Simulation summary

[PBEsol ΔSCF on r²SCAN+rVV10 geometries] amorphous SiO2 with 4.1 OH per nm², C atom (in a molecule with no bond to the surface; bonded to 2 H, C and P) of intact adsorbed BuPO3H2, coverage 0.69 per nm² (remark: not checked against measurements; one small patch, and a learned potential made the glass; the surface is metastable, as it has a lower form): core-level C 1s binding-energy shift (relative to C bonded to 2 H, C and P in gaseous BuPO3H2) = -0.46 eV
[HSE06 ΔSCF] SiO2/4H-SiC stack with (0001) and (000-1) interfaces (model 4), C atom (bonded to 3 Si at 1.79 to 1.80 Å; 2.0 Å from the defect's centre; 3.1 Å into the 4H-SiC from the interface at the C face (000-1) of 4H-SiC) at a Si vacancy (charge -2; spin moment 2 μB; 3.9 Å into the 4H-SiC from the interface at the C face (000-1) of 4H-SiC) in a stack (remark: atoms' shifts narrowly missed their lab check; one small model of the interface; the mean of any spin-split line): C 1s core-level shift relative to the mean binding energy inside defect-free 4H-SiC = -2.47 eV
[r²SCAN ΔSCF on r²SCAN+rVV10 geometries] clean Si(100)-p(2×2) with buckled dimers, C atom (bonded to 3 H and C; C-C 1.53 Å; one of 2 alike) of intact adsorbed GaEt3, coverage 0.85 per nm² (remark: not checked against measurements; at best metastable, as a reacted form is lower): carbon 1s core-electron binding energy shift (ΔCEBE) relative to the C site bonded to 3 H and one C in gaseous Ga(C2H5)3 = -1.38 eV, initial-state part of the C 1s shift (relative to C bonded to 3 H and C in gaseous GaEt3) = 0.42 eV, final-state (screening) part of the C 1s shift (relative to C bonded to 3 H and C in gaseous GaEt3) = -1.80 eV
[HSE06 ΔSCF on r²SCAN+rVV10 geometries] hydroxylated α-Al2O3(0001) surface with 15.3 bridging OH groups per nm², C atom (in C13H17HfO; bonded to 3 C) of the adsorbed product of the step O-H* + Hf(MeCp)2Me(OMe) → O-Hf(MeCp)2(OMe)* + CH4, coverage 0.73 per nm² (remark: not checked against measurements; the product may have lower forms): core-level C 1s binding-energy shift (relative to C bonded to 3 C and Hf in gaseous Hf(MeCp)2Me(OMe)) = -2.74 eV
[r²SCAN ΔSCF on r²SCAN+rVV10 geometries] clean Mo(110), C atom (bonded to H and 2 C, and to Mo of the surface; C-C 1.45 Å, C-surface Mo 2.20 Å; one of 3 alike) of intact adsorbed aniline, coverage 0.89 per nm² (remark: not checked against measurements): ΔEB(C 1s) with Φ of the adsorbate-free surface added, referenced to the C site in gaseous PhNH2 bonded to H and 2 C at heavy-atom distances of 1.39 and 1.40 Å = -0.94 eV, initial-state part of the C 1s shift (relative to C bonded to H and 2 C in gaseous aniline, 1.39 and 1.40 Å from its heavy neighbours, after adding the adsorbate-free surface's work function) = 1.75 eV, final-state (screening) part of the C 1s shift (relative to C bonded to H and 2 C in gaseous aniline, 1.39 and 1.40 Å from its heavy neighbours, after adding the adsorbate-free surface's work function) = -2.69 eV
[PBEsol ΔSCF on r²SCAN+rVV10 geometries] hydroxylated monoclinic HfO2(-111), with 2.3 terminal OH and 2.3 bridging OH per nm², C atom (in C2H3O2; bonded to 2 O and C) of reacted acetic acid (split into C2H3O2 (on Hf) and H (on O)), coverage 0.76 per nm² (remark: not checked against measurements; other products may be lower; less sure, as electrons probably drifted into a level that the hole pulls down): C 1s binding energy minus that of C bonded to 2 O and C in gaseous AcOH = -1.40 eV
[r²SCAN ΔSCF on r²SCAN+rVV10 geometries] amorphous InGaZnO4 with a surface OH density of 6.9 nm⁻², C atom (in C3H9Si; bonded to 3 H and Si; one of 3 alike) of reacted SiMe3Cl (split into C3H9Si (on O) and Cl (on In)), coverage 0.86 per nm² (remark: not checked against measurements; one small patch, and a learned potential made the glass; the surface is metastable, as it has a lower form; other products may be lower): shift of the carbon 1s binding energy from that of carbon bonded to 3 H and one Si in trimethylsilyl chloride vapour = -0.75 eV, initial-state part of the C 1s shift (relative to C bonded to 3 H and Si in gaseous SiMe3Cl) = 0.04 eV, final-state (screening) part of the C 1s shift (relative to C bonded to 3 H and Si in gaseous SiMe3Cl) = -0.79 eV
[r²SCAN ΔSCF on r²SCAN+rVV10 geometries] Ru(0001), with a quarter layer of O in hcp hollows (2×2), C atom (in C10H9Ru; bonded to 2 C and Ru, and to 3 Ru of the surface) of the adsorbed product of the step RuCp2 → C10H9Ru* + H* (RuCp2 dissociates at a C-H bond of a ring), coverage 0.99 per nm² (remark: not checked against measurements; the product may have lower forms): C 1s CLS (reference: C bonded to H, 2 C and Ru in RuCp2 gas, adsorbate-free surface WF added) = -0.57 eV, initial-state part of the C 1s shift (relative to C bonded to H, 2 C and Ru in gaseous RuCp2, after adding the adsorbate-free surface's work function) = 2.17 eV, final-state (screening) part of the C 1s shift (relative to C bonded to H, 2 C and Ru in gaseous RuCp2, after adding the adsorbate-free surface's work function) = -2.74 eV
[HSE06 ΔSCF on r²SCAN+rVV10 geometries] hydroxylated monoclinic ZrO2(-111) surface (4.5 bridging OH/nm²), C atom (bonded to 3 H and C) of intact adsorbed EtSH, coverage 0.75 per nm² (remark: not checked against measurements; at best metastable, as a reacted form is lower): C 1s binding energy shift relative to C bonded to 3 H and C in gas-phase ethanethiol = -0.80 eV
[PBEsol ΔSCF on r²SCAN+rVV10 geometries] O-covered Ir(111) (0.25 ML, fcc sites, 2×2), C atom (bonded to 4 C) of intact adsorbed dicobalt hexacarbonyl tert-butylacetylene, coverage 0.98 per nm² (remark: not checked against measurements; at best metastable, as a reacted form is lower): core-level C 1s binding-energy shift (relative to C bonded to 4 C in gaseous CCTBA, after adding the adsorbate-free surface's work function) = -0.49 eV